Calculated properties

Q: What does B3LYP-D4/C-PCM with no outer waters give for [As(C2H4NO2)(OH)5]⁻ dissolved in water (octahedral, singlet, ligand bound by 1 amine N; ligand, in any protonation state: glycinate)?
A: The r(As–N_amine) is 2.122 angstrom, the shortest As–OH bond length is 1.822 angstrom and the longest As–O(hydroxo) distance is 1.850 angstrom.